{"compound": "Ga4AsP3", "space_group": "P-43m", "method": "r²SCAN", "donor level depth EC − ED (hydrogenic model) [meV]": 32.7, "orbit radius of a donor electron in the hydrogenic model [Å]": 18.6, "static dielectric constant for point-charge screening": 11.8}
{"compound": "PtSi2", "space_group": "Pnnm, no. 58", "system": "dilute Ag dopant", "method": "r²SCAN", "solution energy of Ag [eV]": 1.19, "enthalpy of dissolution per Ag atom at saturation [eV]": 1.19, "lattice volume change per dissolved silver atom [Å3]": 4.0}
{"compound": "Sr5Ge2N6", "space_group": "C2/c", "method": "the study of doping limits (r²SCAN, against HSE06's band edges)", "n-type doping limit below the CBM [eV]": -0.37, "p-type pinning energy relative to the VBM [eV]": 0.93, "doping limit (lesser of n-type and p-type) [eV]": -0.37}
{"compound": "AgV3O8", "space_group": "P2_1/m, no. 11", "method": "HSE06", "cell volume per atom [Å^3/atom]": 13.1}